Compound & Symmetry & Theory & Remark & Result \\
\hline
BiCuMo$_{2}$O$_{8}$ & P1, no. 1 & HSE06 with spin–orbit coupling & - & n$_{i}$(900 K) 3.5e+16 cm⁻³ \\
CaHgSn & P6$_{3}$mc, no. 186 & r²SCAN with spin–orbit coupling & The undoped crystal's own electrons and holes change the coefficient by 10 μV/K or more up to 10²⁰ per cm³ at 300 K, up to 10²⁰ at 600 K and up to 10²⁰ at 900 K, and the second set's often at heavier doping and lower temperature too. Those values, of which some even have their sign reversed, hang on the overlap, and on giving electrons and holes the same relaxation time. r2SCAN can close a real gap. HSE06 gives these bands no gap & n$_{i}$(300 K) 1.6e+20 cm⁻³; n$_{i}$(600 K) 2e+20 cm⁻³; n$_{i}$(900 K) 2.6e+20 cm⁻³ \\
wolframite-type indium vanadate & - & r²SCAN with spin–orbit coupling & - & n$_{i}$(900 K) 2.8e+15 cm⁻³ \\
Ag$_{2}$ZrTe$_{3}$ & C2/m, no. 12 & r²SCAN with spin–orbit coupling & The undoped crystal's own electrons and holes change the coefficient by 10 μV/K or more up to 10¹⁹ per cm³ at 600 K and up to 10²⁰ at 900 K, and the second set's often at heavier doping and lower temperature too. Those values hang on the gap, and on giving electrons and holes the same relaxation time. r2SCAN usually makes a gap too narrow. HSE06 gives these bands a gap of 0.77 eV & n$_{i}$(300 K) 3.9e+15 cm⁻³; n$_{i}$(600 K) 1.3e+18 cm⁻³; n$_{i}$(900 K) 1.1e+19 cm⁻³ \\